First-principles data

1. GeTe₃ (P2₁/c, monoclinic): HSEsol magnetization M 0.00 μ_B/atom
2. YZnAsO (P4/nmm): r²SCAN magnetization M 0.00 μ_B/atom
3. Na2InAlTe4 (I-42m): HSEsol magnetization M 0.00 μ_B/atom
4. CaBi₂ (C2/m, monoclinic): r2SCAN+rVV10 magnetization M 0.00 μ_B/atom